When La2Al3Ge (#166) is calculated with r2SCAN, the distance between nearest aluminum atoms is 2.85 Å, the Al–Ge nearest-neighbor distance is 2.88 Å and the La–Al nearest-neighbor distance is 3.32 Å.
We ran r2SCAN on Mg2CrV3S8 (#166) and found that its volume is 19.1 Å³ per atom.
We ran r2SCAN+rVV10 on C11H10BrNO2 (#4) and found that its C–H nearest-neighbor distance is 1.08 Å, its C–O nearest-neighbor distance is 1.21 Å, its distance between nearest carbon atoms is 1.38 Å, its C–N nearest-neighbor distance is 1.39 Å and its C–Br nearest-neighbor distance is 1.98 Å.
We ran r2SCAN on Rb2YOsO6 (Fm-3m) and found that its σ_abs/V for a small spherical nanoparticle in water at λ = 400–700 nm is 7.5 μm²/μm³ and its σ_abs/V for a small spherical nanoparticle in water at λ = 700–1350 nm is 6.8 μm²/μm³.
When La8PdIn2 (#71) is calculated with r2SCAN, the unscreened intraband plasma energy is 2.36 eV, the minimum unscreened plasma energy over polarizations is 2.10 eV, the lowest plasmon energy is 10.40 eV, the plasmonic quality factor −ε_1/ε_2 at 633 nm is 0.36, the total solar absorptance of an opaque surface is 36 % and the daylight transmittance of a 10 nm film is 23 %.
When PdAgAu6 (#38) is calculated with r2SCAN, the σ_abs/V for a small spherical nanoparticle in water at λ = 400–700 nm is 25 μm²/μm³ and the σ_abs/V for a small spherical nanoparticle in water at λ = 700–1350 nm is 4.2 μm²/μm³.
When Au2SnTe (P21/m) is calculated with r2SCAN+rVV10, the DOS(E_F) is 0.27 per eV per atom.
When NiInTaSe3 (#11) is calculated with r2SCAN, the average Bader volume per Ni atom is 12.5 Å³, the average Bader volume per In atom is 28.7 Å³, the average Bader volume per Ta atom is 13.4 Å³ and the average Bader volume per Se atom is 27.2 Å³.